Calculated properties

monoclinic MoZr2Te6 (C2/m) / rev-vdW-DF2 / average of the 6 shortest interatomic distances from the Mo site: 2.802 Å
tetragonal AlFe2LaO6 (P4/mmm) / r2SCAN / cell volume per atom: 11.1 A^3/atom